compound	space group	case	functional	ionization potential [eV]
(10-11) rhombohedral yttrium orthoscandate surface	R-3	18.2 Å thick film	r²SCAN	4.81
(010) orthorhombic AlGaSc3N5 surface	Imm2	8.8 Å thick film	r²SCAN+D3(BJ)-ATM	4.12
(110) cubic francium astatide surface	Pm-3m	9.9 Å thick film	r²SCAN	4.88
MoO2Cl2	-	H substituting for O (site 2 of 2) in a sheet, 1 in 8	GGA-PBEsol	5.76